Simulation summary

1. cubic VMnRuGa in F-43m: r²SCAN Bader volume averaged over V sites 10.1 Å^3, Bader volume averaged over Mn sites 12.0 Å^3, Bader volume averaged over Ru sites 18.2 Å^3, Bader volume averaged over Ga sites 12.9 Å^3
2. monoclinic MnCl$_{2}$·2H$_{2}$O in C2/m: r2SCAN+U+rVV10 Bader volume averaged over Mn sites 10.7 Å^3, Bader volume averaged over O sites 17.9 Å^3, Bader volume averaged over H sites 2.1 Å^3, Bader volume averaged over Cl sites 29.5 Å^3